DFT results

formula	symmetry	system	functional	nearest-neighbor Er-P distance (charge state 0) [Å]	distance of the Er atom from the lattice site, charge 0 [Å]
ordered In0.5Al0.5P	P-4m2	Er-on-Al substitution (Er_Al)	DFT-HSE06	2.66	0.01